Crystal & Symmetry & System & Method & Result \\
\hline
Co4Ni & Immm & +0.8% biaxial strain in the (100) plane & r2SCAN & unit cell dimension a 2.452 Å; unit-cell edge length b 3.538 Å; lattice constant c 12.48 Å; crystallographic density Dx 9.030 g cm⁻³; ⟨dNN⟩ 2.452 Å; minimum distance from Co to its nearest neighbors 2.452 Å \\
C₅H₅BrNO₄Re & P1̄, triclinic & at 3 gigapascals & rVV10 & unit cell dimension a 7.796 Å; unit-cell edge length b 10.22 Å; lattice constant c 10.60 Å; crystallographic density Dx 3.686 g cm⁻³; ⟨dNN⟩ 1.341 Å; minimum distance from Br to its nearest neighbors 1.895 Å \\
YPt₂Ge₂ & P4/nmm, tetragonal & at 6 gigapascals & PBEsol & unit cell dimension a 4.021 Å; lattice constant c 10.72 Å; crystallographic density Dx 11.96 g cm⁻³; ⟨dNN⟩ 2.559 Å; minimum distance from Y to its nearest neighbors 3.039 Å; first-shell Y bond distance (max.) 3.434 Å \\
CdSnSSe & Pmm2, orthorhombic & at 4 gigapascals & r2SCAN+rVV10 & unit cell dimension a 3.884 Å; unit-cell edge length b 4.018 Å; lattice constant c 11.32 Å; crystallographic density Dx 6.431 g cm⁻³; ⟨dNN⟩ 2.674 Å; minimum distance from S to its nearest neighbors 2.560 Å \\